Compound	Space group	System	Theory	Result
TiRu	Pm-3m, #221	vacancy-mediated Fe diffusion, substituting for Ru, as a complex with a vacant Ru site	PBEsol on r2SCAN geometries	magnetic moment of Fe (at the transition state) 0 μB
divanadium nitride	P-31m, #162	vacancy-mediated Fe diffusion, substituting for V, as a complex with a vacant V site	RPBE on r2SCAN geometries	magnetic moment of Fe (at the transition state) 1.08 μB
TaB2	P6/mmm	added Fe atom, having taken the site of one B, which it pushed off	DFT (r2SCAN)	magnetic moment of Fe 0 μB; relaxation volume 17.5 Å³; shortest Fe-B distance 1.90 Å
tantalum(IV) carbide	Fm-3m, #225	vacancy-mediated Fe diffusion, substituting for Ta, as a complex with a vacant Ta site	optB86b-vdW on r2SCAN geometries	magnetic moment of Fe (in the lowest state) 2.22 μB
niobium(III) nitride	P-6m2, #187	Fe substituting for N	optB86b-vdW on r2SCAN geometries	magnetic moment of Fe 0 μB
zirconium(IV) carbide	Fm-3m, #225	diffusion of interstitial Fe	PBEsol on r2SCAN geometries	magnetic moment of Fe (at the transition state) 0.5 μB